gas-phase reaction MoCl5 + SiH3OSiOSiH3 → Mo(SiCl(OSiH3)2)Cl4, second reactant: a molecular model of a twofold Si, which is a silylene; surface modeled: silica; ωB97M-V//ωB97X-D3(BJ) (remark: not checked against measurements; the new group bends back onto the metal, which a surface may not allow); Δ_rH(298 K) -223.7 kJ mol⁻¹; Gibbs free energy of the products relative to the reactants at 100 °C and 1 bar -147.4 kJ mol⁻¹; Gibbs free energy of the products relative to the reactants at 200 °C and 1 bar -126.7 kJ mol⁻¹; Gibbs free energy of the products relative to the reactants at 300 °C and 1 bar -106.1 kJ mol⁻¹; Gibbs free energy of the products relative to the reactants at 400 °C and 1 bar -85.7 kJ mol⁻¹